crystal & symmetry & method & density [g/cm³] & ΔE vs. competing phases [meV atom⁻¹] & cohesive energy per atom [eV/atom] \\
\hline
Mo₂O₅F₂ & Fmm2 & DFT (r2SCAN) & 4.17 & 7 & 5.28 \\